Crystal; Space group; System; Functional; Remark; Result
As vacancy near the interface of Al2O3 on As-terminated In0.5Ga0.5As(001); -; 6.8 Å deep in In0.5Ga0.5As, measured from interface 1 (upper As-terminated (001) face of In0.5Ga0.5As against Al2O3), 2 Ga + 2 In neighbours; TASK; "one site in one model; one charge is only metastable; the same calculation in HSE06 missed its lab check"; "transition level above valence band of In0.5Ga0.5As (+3/+2) -0.32 eV; transition level above valence band of In0.5Ga0.5As (+3/+1) -0.58 eV; transition level above valence band of In0.5Ga0.5As (+2/+1) -0.85 eV"
otherwise H-covered Si(110); -; reaction F* + H* → HF(g) (recombinative desorption) at two top atoms that face each other across a trough (Ge-F and Ge-H), 1.25 nm² cell; RPBE//r2SCAN+rVV10; r2SCAN+rVV10 missed its lab check on barriers; "activation barrier 1.65 eV; reverse barrier (from the adsorbed products) -0.01 eV; overall barrier (largest rise from any state to a later one, desorption included) 1.70 eV"
amorphous indium zinc oxide with an atomic In:Zn ratio of 1:2; -; "Zn atom (neighbours O at 1.95, 1.97 and 2.04 Å; H at 1.71 Å; nearest metal Zn at 2.89 Å; 1.71 Å from the defect) at an O vacancy holding one H (charge -1; as H on metal; the missing O was bonded to 2 In and 2 Zn; nearest metals Zn at 1.9 Å, In at 2.1 Å, In at 2.3 Å, Zn at 2.7 Å and Zn at 3.2 Å)"; DFT (r2SCAN); "such values missed their lab check; a learned potential made the glass; it may ionize in a larger cell; metals trap two of the electrons, and in HSE06 such forms are almost never as stable as charge +1"; "quadrupole coupling C_Q of ⁶⁷Zn 23.2 MHz; field-gradient asymmetry η 0.61"
wurtzite AlN with hafnium substituted on 6.25% of cation sites and a compensating cation-vacancy concentration of 2.08% of cation sites; -; (0001) film with εxx = εyy = +3% in the film plane, one Al44Hf3N48 SQS supercell, all dipoles reversed together via the layered hexagonal structure; r2SCAN+rVV10; "this method missed its lab check; real films switch at far lower fields"; "intrinsic coercive field from the path's steepest slope (forward) 16.9 MV/cm; intrinsic coercive field from the path's steepest slope (backward) 17.1 MV/cm"
bare Co(0001); -; ordered monolayer of the alcohol C18H38O (R-OH → RO* + ½ H2, R = octadecyl), 4.76 molecules per nm², 1 per cell; optB88-vdW on rev-vdW-DF2 geometries; not checked against measurements; reaction energy per molecule (from the uncoated surface and the gas, negative if favourable) -2.91 eV
Sn occupying Si sites at the (113) twin plane in C54 TiSi2; -; areal solute density 2.79 atoms/nm², lattice parameters ordered a < b < c; PBEsol + Landauer transport; "the same calculation in r2SCAN missed its lab check on pure metals' clean boundaries; may not be converged"; "specific resistance added to the clean boundary's 0.25 fΩ m²; specific resistance 1.90 fΩ m²; mean electron reflection probability 53.3 %; Landauer conductance per area 0.2801 ×10¹⁵ S/m²"
gas-phase ligand exchange Sc(Me-amd)Cp2 + Si2H6 → ScHCp2 + CH3NC(CH3)N(CH3)SiH2SiH3; -; Me-amd: N,N'-dimethylacetamidinate; transition-state theory with Eckart tunneling on PBE0-D3(BJ)//ωB97X-D3(BJ); not checked against measurements; "log10 of the rate constant in cm³ molecule⁻¹ s⁻¹ (100 °C, high-pressure limit) -28.8; log10 of the rate constant in cm³ molecule⁻¹ s⁻¹ (200 °C, high-pressure limit) -24.5; log10 of the rate constant in cm³ molecule⁻¹ s⁻¹ (300 °C, high-pressure limit) -22.1; log10 of the rate constant in cm³ molecule⁻¹ s⁻¹ (400 °C, high-pressure limit) -21.1"
reaction Mo(PhMe)2* → Mo(cyclo[C(CH2)CHCHCHCHCH])(PhMe)* + H* on Mo(110) precovered with 9.1 H per nm²; -; in-plane cell area 1.75 nm²; harmonic transition-state theory on optB88-vdW//rev-vdW-DF2; "the same calculation in rev-vdW-DF2 missed its lab check on clean surfaces' barriers; may be too fast, as any rise to the separated fragments isn't counted"; "log10 of the forward rate constant in s⁻¹ (200 °C) 10.4; log10 of the forward rate constant in s⁻¹ (300 °C) 10.9; log10 of the forward rate constant in s⁻¹ (400 °C) 11.2"
IrH(PF3)4 + HCl → IrCl(PF3)4 + H2 (gas-phase protonolysis); -; -; transition-state theory with Eckart tunneling on PW6B95-D3(BJ)//ωB97X-D3(BJ); "the same calculation in ωB97M-V missed its lab check on rates; a lower saddle may exist"; "log10 of the rate constant in cm³ molecule⁻¹ s⁻¹ (100 °C, high-pressure limit) -37.0; log10 of the rate constant in cm³ molecule⁻¹ s⁻¹ (200 °C, high-pressure limit) -31.9; log10 of the rate constant in cm³ molecule⁻¹ s⁻¹ (300 °C, high-pressure limit) -28.5; log10 of the rate constant in cm³ molecule⁻¹ s⁻¹ (400 °C, high-pressure limit) -26.2"
monoclinic hafnium oxide; P21/c; Cu in an interstitial position, +1 charge state, 1 × 10²⁰ defects per cm³, excluding scattering by free carriers, isotropic average; HSE06 (partly with r2SCAN force constants) + T-matrix and Boltzmann transport; "the same calculation in r2SCAN missed its lab check on dopants that give free carriers; the defect's scattering is probably a little low; the host's anharmonic force constants fit less well than usual; rough, as an atom is too loosely held to be harmonic"; "lattice thermal conductivity at 300 K (free paths limited by boundaries to 20 nm) 4.88 W/(m K); lattice thermal conductivity at 300 K (free paths limited by boundaries to 100 nm) 7.34 W/(m K); lattice thermal conductivity at 300 K (free paths limited by boundaries to 1000 nm) 9.99 W/(m K)"
the reaction Si3H8* → SiH3SiH2SiH2* + H* on Ni/Si-terminated NiSi(111) precovered with 0.6 iPr-dad per nm²; -; 1.54 nm² cell, iPr-dad: 1,4-diisopropyl-1,4-diazabutadiene; harmonic transition-state theory on rev-vdW-DF2; "this method missed its lab check on clean surfaces' barriers; an adsorbed state may be short-lived; getting through the layer probably has a higher barrier; no saddle, as the path falls straight to the products"; "log10 of the forward rate constant in s⁻¹ (200 °C) 12.7; log10 of the forward rate constant in s⁻¹ (300 °C) 12.5; log10 of the forward rate constant in s⁻¹ (400 °C) 12.3"
quartz-type germanium dioxide; -; complex formed by H in an interstitial position and F on the O site, charge 0, C1 symmetry, local vibrational mode: the highest of 3, mainly a stretch of Ge-H; DFT (r2SCAN); -; "anharmonic fundamental wavenumber (along this mode alone) 2272 cm-1; anharmonic first-overtone wavenumber 4473 cm-1; anharmonic fundamental wavenumber (with D in place of H) 1632 cm-1; anharmonic H/D wavenumber ratio 1.392; anharmonic change of the wavenumber (from the harmonic one) -3.1 %"
amorphous SiO2 containing 1.4 free OH per nm²; -; reaction Si(tfac)2* + Htfac(g) → Si(tfac)3* + H* (on O) (tfac = trifluoroacetylacetonate) at a top Si atom (originally bonded to 4 O), surface area of 1.45 nm² per cell; ωB97M-V//r2SCAN+rVV10; "not checked against measurements; a state may be metastable; another Si also takes a fifth neighbour, which the equation doesn't show; crowded by its periodic images; one patch of a glass that a learned potential made; the site is in a strained three-membered ring; the surface is metastable, as it has a lower form"; reaction energy of the ligand's uptake -0.77 eV
the reaction SiH3CH3* → SiH2CH3* + H* on Si-terminated tetragonal MoSi2(112) precovered with 12.1 O per nm²; -; 1.24 nm² cell; RPBE//rev-vdW-DF2; "not checked against measurements; the surface itself rearranges; the layer has a lower arrangement that the search missed; may include a further rebuilding of the surface"; reaction energy (each species adsorbed separately) 0.10 eV
orthorhombic lead zirconate; -; Ba on the Pb site, 4h site, CN = 8 (O), d_avg = 2.73 Å; DD-RSH-CAM; a further charge may be stable; only stable charge 0.00 e
InAlP2 (P-4m2) at a substitutional Mg doping level of 1.4×10²¹/cm³ (12.5% of In positions); -; ordered alloy phase, periodic dopants in the neutral charge state, undoped r2SCAN lattice vectors, spin-orbit effects omitted; HSE06 on r2SCAN geometries; not checked against measurements; "Fermi level below the valence band edge 0.285 eV; Fermi level below the conduction band edge 2.562 eV"
aqueous oxidation of the Si-Si bond of Si(OSiH3)(SiH3)2-SiH3 (a cluster model of silicon under its native oxide) by HO2⁻; -; 1 M etchant, +3 explicit H2O, multi-step oxidation; ωB97M-V/C-PCM//B3LYP-D4; "this method missed its lab check; the change with temperature is unreliable"; log10 of the Eyring rate per bond in s⁻¹ (80 °C, 1 mol/L of etchant) 8.5
Ru (ruthenium); P63/mmc; ordered W-for-Ru substitution (1 per 16 Ru sites), charge-neutral Ru15W cell with P-6m2 symmetry, under [0001] uniaxial tensile stress, remaining stresses zero; DFT (r2SCAN); -; "volume change (at 11.9% tensile strain) 7.3 %; volume change (at 12.5% tensile strain) 7.6 %; volume change (at 12.8% tensile strain) 7.7 %; volume change (at 13.1% tensile strain) 7.8 %; volume change (at 13.4% tensile strain) 8.0 %; volume change (at 13.8% tensile strain) 8.1 %"
Al (aluminum); Fm-3m; randomly distributed I_Al substitutional defects, concentration of 2.9 per 100 host sites; DFT-PBEsol; "many defects may have changed form on relaxing; a cell changed shape, which a film might not allow"; "density 2.93 g/cm³; volume change from the perfect crystal with as many sites (uncertain by 0.5 points or more) 4.3 %"
CuBe; Pm-3m; (111) facet, relaxed 1×1 slab, thickness 15.4 Å, interlayer spacing at the cut 0.77 Å, one side Cu-terminated and the other Be-terminated; DFT (r2SCAN); -; "work function (on the side cut with Cu outermost) 4.2 eV; work function (on the side cut with Be outermost) 4.3 eV"
BAs (space group F-43m) doped with Si to 1.1×10²¹ cm⁻³ (3.12% substitution of As); -; neutral dopants in a periodic supercell, undoped r2SCAN lattice parameters, without SOC; HSE06 on r2SCAN geometries; not checked against measurements; dopant scattering potential for holes (rms matrix element times cell volume, between states 0.66 Å⁻¹ apart and 0.48 eV from the band edge) 43 eV Å³
a free-standing (100) film of 6 cation layers cut from polar orthorhombic (Pca21) ZrO2; -; polar axis c, with 1 × (3 O replaced by 2 N) on each face per 26 Å² cell; HSE06 on r2SCAN+rVV10 geometries; "not checked against measurements; the bare film is only metastable"; "energy change from the bare film (per 3 O replaced by 2 N, taking up NH3 and giving off H2O, negative if favorable) 4.883 eV; change in ionisation energy from the bare film (from the bulk band edge, mean of both faces) 0.22 eV"
β-silicon carbide; -; Pt on the Si site, 3C polytype, charge +1, spin 1/2, about C1 symmetry, nucleus: Si with 4 C at 1.88 to 1.90 Å, 3.15 Å from the atom with the most spin; hybrid DFT (HSE06); -; "net spin on the atom (in its Voronoi cell) 0.015 electrons; net s spin on the atom (in its PAW sphere) 0.002 electrons; net p spin on the atom (in its PAW sphere) 0.003 electrons; net d spin on the atom (in its PAW sphere) 0.003 electrons"
Ni-doped Σ11 (332)[1-10] symmetric tilt grain boundary in fcc Cu; -; replacing Cu at the most compressed boundary site, coverage of one solute atom per 1.20 nm²; DFT (r2SCAN); this method missed its lab check; segregation energy from a substitutional site in bulk Cu (negative if bound) 0.01 eV